First-principles data

Compound; Symmetry; Theory; Density ρ [g/cm3]; Formation energy with respect to competing phases [meV atom⁻¹]; D(EF) [per eV per atom]
Ho₅SbTe₅; No. 12; r2SCAN+rVV10; 7.84; 2; 0.30